Simulation summary

Task: estimate the HSE result for Ba3Al2Sn2(100) surface [Immm, no. 71] (slab thickness = 6.9 Å).
Answer: N(E) within ~0.2 eV of E_F 0.634 states/eV per atom